TiHfSr₂O₆ [I4/m] by PBEsol (remark: doubtful: the cell and its end members may not have kept one structure) → energy of mixing from SrHfO3 and SrTiO3 in the I4/mcm structure 8.779 meV/atom